DFT results

a mean-field microkinetic model on r2SCAN+rVV10//rev-vdW-DF2 (worse than guessing on published processes) run on thermally activated (plasma-free) ALD of Al3Ti on Al3Ti(110) with Al termination, half-cycles in the order TiCl4, Al(CH3)3, doses: 10 Pa for 2 s then 100 Pa for 10 s, with 5 s purges (remark: this model missed its lab check; saturation is unsure, as dense layers rebuild the surface; no growth of Al3Ti, with solid TiC favoured; that may be false, as this functional puts deposition too far uphill; not yet steady; the outcome rests on a by-product's vapour pressure, which is very unsure) finished: net Al growth per cycle (200 °C) = 0.0050 atoms/nm², net Ti growth per cycle (200 °C) = 0.00 atoms/nm²
r2SCAN on r2SCAN+rVV10 geometries run on silicon-rich hydrogenated amorphous silicon nitride (SiN:H) with 13% H (modelled as Si52N56H16), reaction Si-N + HF → Si-F + H-N of one molecule with one Si-N bond, at one 1.75 Å bond picked as typical, with the attacked Si bonded to 1 H and 3 N, and the leaving N to 3 Si at angles of 108° and 125° to the bond (remark: not checked against measurements; the glass is a bond-switching model) finished: energy of the molecule beside the bond before it reacts (relative to the free gas and the empty glass) = -0.37 eV
r2SCAN+rVV10 run on MFM capacitor at V = 0 (film: Pca21 Hf0.5Zr0.5O2 (001), both electrodes: Ir (110)), 8 cation planes thick, ordered alloy, fcc Ir strained to fit the film, abrupt single-domain model, polarization counted from cubic fluorite, polarized from bottom to top, with one O vacancy in the outermost layer at the bottom interface, one per 79 Å², neutral cell, planes counted from the interface that the polarization points away from (remark: not checked against measurements) finished: density of states at the Fermi level in cation plane 7 = 0.0051 per eV per cation, density of states at the Fermi level in cation plane 8 = 0.094 per eV per cation
optB88-vdW//PBE0-D3(BJ) run on the gas-phase reaction AlH2(iPr-amd) → AlH2 + iPr-amd, iPr-amd: N,N'-diisopropylacetamidinate (remark: not checked against measurements) finished: reaction enthalpy at 298 K = 478.4 kJ/mol
r2SCAN+rVV10 run on pristine CoSi2(111) terminated by a complete Si–Co–Si triple layer, Cl atom (bonded to Al, and to Si of the surface; one of 2 alike) of intact adsorbed AlCl3, coverage 0.91 per nm² finished: bond length Cl-Al = 2.29 Å, bond length Cl-Si (to the surface) = 2.34 Å, height above the adsorbate-free surface's top heavy atom = 2.3 Å
scalar-relativistic r2SCAN run on Fe–Pb pair (neutral atoms, isolated), lowest electronic state found, spin-unrestricted (remark: spin-contaminated, so the true ground state's may differ) finished: net number of unpaired spins (1.2 Å apart) = 2, net number of unpaired spins (1.3 Å apart) = 0.00, net number of unpaired spins (1.4 Å apart) = 2, net number of unpaired spins (1.5 Å apart) = 2, net number of unpaired spins (1.6 Å apart) = 2, net number of unpaired spins (1.8 Å apart) = 2
RPBE//r2SCAN+rVV10 run on bulk TiO2 (P42/mnm), etch reaction TiO2(s) + 4 CH3OH(g) → Ti(OCH3)4(g) + 2 H2O(g) (remark: only r2SCAN+rVV10 has a lab check's verdict) finished: overall reaction energy per atom removed = -0.09 eV
r2SCAN+rVV10 run on (2×1) Si(100) with H on every dimer atom, one each, etch step (*Si)2(*SiH)Si(OH) + H2O2(g) → (*Si)2Si(OH)2 + *SiH(OH) (H2O2 breaking the Si-Si dimer bond), 1.18 nm² cell finished: length of the new Si-O bond in the product (shorter of two) = 1.63 Å, length of the new Si-O bond in the product (longer of two) = 1.68 Å
RPBE run on CaAg (Cmcm) (remark: not checked against measurements) finished: product ρλ of resistivity and mean free path (constant mean free path, along a) = 19.8 ×10⁻¹⁶ Ω m², product ρλ of resistivity and mean free path (constant mean free path, along b) = 15.9 ×10⁻¹⁶ Ω m², product ρλ of resistivity and mean free path (constant mean free path, along c) = 10.8 ×10⁻¹⁶ Ω m², product ρλ of resistivity and mean free path (constant mean free path, averaged over directions) = 14.6 ×10⁻¹⁶ Ω m²
r2SCAN+rVV10 run on initially bare AlN(10-10), after replacing 4.3 N per nm² by 3 Br each, 0.93 nm² cell (remark: a rebuilt layer, which a real surface needn't reach) finished: mean Bader charge before the modification (surface Al bonded to 1 Br of the added atoms) = 2.47 e, mean Bader charge after the modification (surface Al bonded to 1 Br of the added atoms) = 2.47 e, mean length of the intact back bonds to N before the modification (surface Al bonded to 1 Br of the added atoms) = 1.864 Å, mean length of the intact back bonds to N after the modification (surface Al bonded to 1 Br of the added atoms) = 1.863 Å
DFT (r2SCAN) run on restructured model of amorphous Si3N4 containing NH2 and NH, recoil ejection of Si from the surface, kick along the outward normal to the Si atom, which has 4 Si-N bonds to the surface and lies 3.29 Å below the highest atom, 1.16 nm² cell at 0 K (remark: not checked against measurements; a learned potential made the glass) finished: frozen-atom removal energy (to take neutral Si far away with every atom frozen) = 14.75 eV
PBE0-D3(BJ)/SMD//B3LYP-D4 run on the aqueous cleavage of the Ge-Si bond of GeH-Si at a corner of a ten-atom cage cut from silicon and capped with H, as on a (111) face, with Si elsewhere (a cluster model of SiGe) by water, 3 further explicit waters, in pure water, direct path with no adduct (remark: this method missed its lab check; ωB97M-V's barriers for Ge and SiGe are far above those from measured etch rates) finished: Gibbs energy barrier at 25 °C (largest rise from the reactants or any minimum reached first) = 190.4 kJ/mol, log10 of the Eyring rate per bond in s⁻¹ (25 °C, in pure water) = -20.6
DD-RSH-CAM run on B-O5Ta2, substitutional silver impurity at the tantalum site (AgTa) (remark: not converged with the cell's size; less sure for a partly filled d or f shell; the carriers may be the host's own; a charge may not be stable) finished: transition level above valence band (+4/+3) = 1.60 eV, transition level below conduction band (+4/+3) = 4.06 eV
harmonic transition-state theory on RPBE//rev-vdW-DF2 run on CH3Br* → CH3* + Br* on Mo(111) finished: log10 of the forward rate constant in s⁻¹ (200 °C) = 10.5, log10 of the forward rate constant in s⁻¹ (300 °C) = 10.8, log10 of the forward rate constant in s⁻¹ (400 °C) = 11.1, log10 of the backward rate constant in s⁻¹ (300 °C, per site at unit coverages) = -8.5, log10 of the reaction probability per collision from the gas (300 °C) = -3.7
r2SCAN with HSE06 band edges + a polaron self-interaction correction run on zircon-type HfO4Si, substitutional magnesium impurity at the hafnium site (MgHf) (remark: a charge may not be stable) finished: zero phonon line (electron capture at charge -1) = 5.69 eV, relaxation energy (electron capture at charge -1) = 1.24 eV, mean phonon energy (electron capture at charge -1) = 79 meV, lower bound on the Huang Rhys factor (electron capture at charge -1) = 15.7, classical barrier to nonradiative capture (electron capture at charge -1) = 4.01 eV, emission width at 300 K (electron capture at charge -1) = 0.77 eV
ωB97M-V/C-PCM//B3LYP-D4 run on aqueous cleavage of the Si-O bond of Si(OSi(OH)3)2F-OSi(OH)3 (a cluster model of SiO2) by HF with H3O⁺, 3 further explicit waters, etchant at 1 mol/L, its parts already together, associative path (remark: this method missed its lab check; in ωB97M-V/SMD it lies below a neighboring minimum, so is no barrier from that side) finished: Gibbs energy of the second transition state relative to the separated reactants (Si-O breaks and H transfer, 25 °C) = 58.6 kJ/mol
hybrid DFT (HSE06) run on zinc-blende InP (F-43m), vacancy of In, charge -1, spin 1, about C2v symmetry, nucleus: In with 4 P at 2.51 to 2.59 Å, 4.91 Å from the atom with the most spin, mean of 2 alike (remark: a lower, rearranged state exists; the ground state is unsure; the isotropic part lacks core polarization) finished: isotropic ¹¹⁵In hyperfine coupling a = -11.6 MHz, axial ¹¹⁵In hyperfine coupling b (A∥ = a + 2b) = -0.23 MHz
HSE06-D3(BJ)//r2SCAN+rVV10 run on Cl-terminated m-HfO2(-111) (9.2 Cl nm⁻²), reaction Hf* + 4 Cl* + 2 NH3(g) → Hf vacancy + HfCl4(NH3)2(g) at a top Hf atom (originally bonded to 4 O and 3 Cl), 1.31 nm² cell (remark: not checked against measurements; includes the strain of a crowded layer; may include a rearrangement of the surface) finished: overall reaction energy per atom removed = -0.10 eV
HSE06 on r2SCAN geometries run on a-InZnO (In:Zn = 1:5), In atom (bonded to 5 O; 3.78 Å from the defect) at an O vacancy (charge 0; the missing O was bonded to 4 Zn; nearest metals Zn at 1.7 Å, Zn at 1.9 Å, Zn at 2.1 Å, Zn at 2.8 Å and Zn at 2.9 Å) (remark: such values missed their lab check, which had only other elements; a learned potential made the glass; it may ionize in a larger cell) finished: quadrupole coupling C_Q of ¹¹⁵In = -154 MHz
ωB97M-V//PBE0-D3(BJ) run on the gas-phase reaction Ir(C5Me5)(chd) + H2 → IrH(chd) + C5Me5H, chd: 1,3-cyclohexadiene (remark: not checked against measurements) finished: reaction enthalpy at 298 K = 264.1 kJ/mol, Gibbs energy of reaction at 298 K and 1 bar = 238 kJ/mol, Gibbs energy of reaction at 500 K and 1 bar = 220 kJ/mol, Gibbs energy of reaction at 700 K and 1 bar = 203 kJ/mol
transition-state theory on HSE06-D3(BJ)//r2SCAN+rVV10 run on amorphous SiO2 surface with an OH density of 4.1 nm⁻², reaction O-H* + SiPh(OMe)3 → O-SiPh(OMe)2* + MeOH (SiPh(OMe)3 = trimethoxy(phenyl)silane), 1.45 nm² cell, gas at 10 Pa (remark: r2SCAN+rVV10 missed its lab check on sticking probabilities; one patch of a glass that a learned potential made; the slab has a lower form) finished: log10 of the net rate per site in s⁻¹, ignoring competing reactions (150 °C) = -6.1, log10 of the net rate per site in s⁻¹, ignoring competing reactions (250 °C) = -4.0, log10 of the net rate per site in s⁻¹, ignoring competing reactions (350 °C) = -4.2, log10 of the net rate per site in s⁻¹, ignoring competing reactions (450 °C) = -4.3
DFT (r2SCAN) run on GaN, iron in an interstitial position (Fe_i), in its lowest form at each charge (remark: not checked against measurements) finished: relaxation volume (charge +3, Fermi level at the valence band top) = 15.7 Å³, relaxation volume (charge +3, Fermi level at the conduction band bottom) = 32.9 Å³, slope of the formation energy with tensile biaxial strain in the (001) plane (charge +3, Fermi level at the valence band top) = -387 meV/%, slope of the formation energy with tensile strain under uniaxial stress along [100] (charge +3, Fermi level at the valence band top) = -131 meV/%
DD-PBE0 on HSE06 geometries run on monoclinic Ga2O3, substitutional sodium impurity at the gallium site (NaGa), charge -1, spin 1/2, on the Ga site with 6 O at a mean 2.00 Å, about C1 symmetry, nucleus: Na with 6 O at 2.11 to 2.28 Å, part of the defect, 2.28 Å from the atom with the most spin finished: quadrupole coupling eQVzz/h of ²³Na = 4.29 MHz, net spin on the atom (in its Voronoi cell) = 0.004 electrons
ωB97M-V//ωB97X-D3(BJ) run on gas-phase dissociative electron attachment e⁻ + RhCp(NMe3) → Rh(NMe3) + Cp⁻ (remark: not checked against measurements) finished: thermochemical threshold energy at 0 K = 1.57 eV
PBEsol on r2SCAN geometries run on Nb on Ti's site in amorphous TiN, mean over sites (remark: not checked against measurements; a learned potential made the glass) finished: substitution energy (against bulk Nb and bulk Ti) = 1.01 eV
PBE0-D3(BJ) run on gaseous [InH2I]2 finished: In-H distance (centre to ligand) = 1.703 Å, shortest In-I distance (centre to ligand) = 2.896 Å, longest In-I distance (centre to ligand) = 2.899 Å, intrinsic atomic orbital charge on the central In = 0.46 e, Bader charge on the central In = 1.12 e, distance between the two central atoms = 3.839 Å
RPBE//rev-vdW-DF2 run on formation of dmap* and SiH3* from SiH3OCH(CH2N(CH3)2)(CH3)* on the (111) surface of nickel, dmap: 1-dimethylamino-2-propoxide (remark: not checked against measurements) finished: reaction energy (each species adsorbed separately) = -0.54 eV
r2SCAN+rVV10 run on perovskite PbTiO3, (001) film at -2% biaxial strain, space group P4mm, pseudocubic axes a ≤ b (remark: this method missed its lab check; the cell is polar, so this may be a frozen ferroelectric's response; r2SCAN+rVV10 missed a lab check of how strain shifts anatase's soft mode) finished: soft-mode frequency along a = 85 cm-1, soft-mode frequency along b = 85 cm-1, soft-mode frequency along c = 148 cm-1, soft-mode share of the ionic permittivity along a = 0.67, soft-mode share of the ionic permittivity along b = 0.67, soft-mode share of the ionic permittivity along c = 0.61
rev-vdW-DF2 run on SiI2N(CH3)2 adsorbed on C49 TiSi2(021) with Si termination (a < c < b setting) (remark: some starts fell apart, so it may be short-lived) finished: N-Si bond length within the adsorbate = 1.93 Å, longest Si-I bond length within the adsorbate = 2.89 Å
r2SCAN+rVV10 run on polar orthorhombic (Pca21) HfO2 with Er on 6.25% of the cation sites and compensating vacancies on 1.56% of the O sites, stress-free, one quasi-random Hf30Er2O63 cell, uniform polarization reversal with the polar and spacer layers swapping roles finished: mean travel of the anions relative to the cations = 0.543 Å, effective charge of an anion over its travel = -1.94 e
HSE06 on r2SCAN geometries run on amorphous In-Ga-Zn oxide (In:Ga:Zn = 4:2:3), O atom (bonded to 1 Ga and 2 Zn; 3.77 Å from the defect) at interstitial H (charge +1; as a hydroxyl; nearest metals Zn at 2.2 Å, Zn at 2.6 Å, In at 2.6 Å, In at 2.7 Å and In at 2.8 Å) (remark: such values missed their lab check; a learned potential made the glass) finished: quadrupole coupling C_Q of ¹⁷O = 3.64 MHz
DFT (r2SCAN) run on O-vacancy defect near the interface of an amorphous HfO2 film on amorphous InGaZn4O7, 5.4 Å into the amorphous HfO2 from interface 1 (remark: one site in one model; shallow levels aren't counted; the defect moves or rebonds away from this site; a lower structure may be missing) finished: stable charge across the gap of amorphous InGaZn4O7 = 2 e